Calculated properties

Crystal; Space group; Functional; Result
chalcopyrite BeGeAs2; -; PET-MAD-S 1.6 (machine-learned potential); "shear modulus (Hill average) 51.18 GPa; Young's modulus (Hill average) 123.5 GPa; elastic constant C11 119.0 GPa; elastic constant C12 45.31 GPa; elastic constant C13 45.19 GPa; elastic constant C33 120.9 GPa"
hexagonal Y-Rh-Zn compound YRhZn; P-62m; DFT-PBEsol; formation energy -0.68 eV per atom